1. pair of neutral Cr and Ir atoms in vacuum, lowest state found, referenced to the free atoms: scalar-relativistic r2SCAN (remark: not checked against measurements; lacks spin-orbit coupling, which matters here) interaction energy (1.6 Å apart) 2.041 eV, interaction energy (1.8 Å apart) -1.504 eV, interaction energy (2 Å apart) -2.264 eV